First-principles data

compound & symmetry & theory & r2SCAN gap without SOC [eV] \\
\hline
tetragonal SrBiPaO2 & I4mm & r2SCAN & 0.24 \\
rhombohedral Tl3TaSe3S & R3m & r2SCAN & 2.37 \\